Simulation summary

r²SCAN+SOC gives Ta2Sc2BC2 (space group No. 1) a density of states within about 0.4 eV of the Fermi level of 0.361 states/eV per atom. DFT (LDA) gives Zn4Pd3Mn (space group No. 123) (remark: doubtful: it includes the strain energy of another functional's geometry) a formation energy of -0.43 eV per atom. r²SCAN+rVV10 predicts that SnSiC2 (space group No. 160) (on the lattice of GeSiC2) has a mean distance to the nearest neighbour of 1.743 Å and a mean distance from the Sn site to its 3 nearest neighbours of 2.042 Å. MACE-MPA-0 (machine-learned potential) predicts that Al2PtCo3Ru2 (space group No. 47) (remark: without LO-TO splitting) has a highest zone-center phonon of 301 cm⁻¹. DFT-r2SCAN predicts that VRhCo4S8 (space group No. 160) (remark: doubtful: it includes the strain energy of another functional's geometry) has a formation energy of -0.53 eV per atom. DFT (LDA) predicts that InCuLi2 (space group No. 216) has a lowest optical phonon at the zone centre (negative if imaginary) of 159.6 cm⁻¹. DFT-PBEsol gives BaSeI (space group No. 71) an elastic Debye temperature of 117.3 K. DFT-r2SCAN predicts that CoFeMg6C8 (space group No. 2) has a density of states within about 0.4 eV of the Fermi level of 0.172 states/eV per atom, a spin polarisation near the Fermi level of -6.22 % and a largest spin moment on one atom of 1.455 μB. HLE16 predicts that GaBr2I (space group No. 12) (at 2 GPa) has an electron effective mass of 2.30 electron masses. DFT-HSE06 predicts that Ni2RhTa (space group No. 123) has a formation energy of -0.48 eV per atom. GAM gives Co3Ge (space group No. 225) a formation energy of -0.21 eV per atom. DFT-PBEsol gives B2 ScAg (-0.5% biaxial strain in the (001) plane) a density of states within about 0.2 eV of the Fermi level of 0.859 states/eV per atom, a mean Fermi velocity of 4.338 10⁵ m/s, an energy relative to the unstrained cell of 0.088 meV/atom and a mean in-plane stress, positive in tension of -0.257 GPa.